First-principles data

We ran DFT (r2SCAN) on tetragonal ReAlSi (#129) and found that its mean Bader basin volume (Re) is 22.7 Å³, its mean Bader basin volume (Al) is 6.8 Å³ and its mean Bader basin volume (Si) is 11.0 Å³.